DFT results

Within N12, hexagonal Ba₅Ga₅Si in No. 187 is found to have an electronic density of states near the Fermi level (within about 0.4 eV) of 0.454 states/eV per atom. V_Ga⁰ in hexagonal ScAuGa in No. 194 (36-atom supercell) was studied in HSE06, where its electronic density of states near the Fermi level (within about 0.4 eV) equals 0.356 states/eV per atom. tetragonal BaNb₇O₉ in No. 123 was studied in r2SCAN, where its electronic density of states near the Fermi level (within about 0.4 eV) equals 0.249 states/eV per atom. Al_Fe in cubic V₃Fe in No. 223 (1/8 substitution) was studied in OFR2, where its electronic density of states near the Fermi level (within about 0.4 eV) equals 0.876 states/eV per atom. Within r2SCAN, cubic NbRuCo₄ in No. 216 is found to have an electronic density of states near the Fermi level (within about 0.4 eV) of 0.943 states/eV per atom, a spin polarisation near the Fermi level of -48.29 % and a largest local spin magnetic moment μ_spin of 1.875 μ_B. Within r2SCAN, Ca_Mg in tetragonal MgLa₂Pd₃As₄ in No. 115 (1/4 substitution) is found to have an electronic density of states near the Fermi level (within about 0.4 eV) of 0.319 states/eV per atom. Within HSE06, monoclinic Hf₇TiC₆N₂ in No. 8 is found to have an electronic density of states near the Fermi level (within about 0.4 eV) of 0.118 states/eV per atom. Within r2SCAN, tetragonal Cr₇Ge in No. 123 (intermediate defect pair) (remark: doubtful) is found to have an electronic density of states near the Fermi level (within about 0.4 eV) of 0.577 states/eV per atom, a spin polarisation near the Fermi level of -48.40 %, a total spin magnetic moment of the cell of 4.071 μ_B and a largest local spin magnetic moment μ_spin of 2.875 μ_B.